crystal	space group	case	theory	remark	surface energy [J/m2]
VMo4	C2/m	(001) surface, 8.0 Å film	HSE03	doubtful: it includes the strain energy of another functional's geometry	3.5
monoclinic CaLaAgTe3(110) surface	P2_1/m	thickness t = 7.7 Å	PBEsol	-	0.6
tetragonal Cs2NbSeCl5(100) surface	I4mm	thickness t = 3.6 Å	HSE12	doubtful: it includes the strain energy of another functional's geometry	0.1
tetragonal Pt5NiGeSi2(100) surface	I-4m2	thickness t = 7.8 Å	HISS	doubtful: it includes the strain energy of another functional's geometry	1.5
Au3InSb2	I4/mmm	(100) surface, 7.9 Å film	LDA	doubtful: it includes the strain energy of another functional's geometry	1.0
cubic Mn2IrAl(110) surface	F-43m	thickness t = 6.2 Å	r2SCAN	-	1.8
hexagonal MgYAl(10-10) surface	P6_3/mmc	thickness t = 4.4 Å	SOGGA	-	1.5
monoclinic BaLaAgS3(010) surface	P2_1/m	thickness t = 8.5 Å	r2SCAN	-	0.8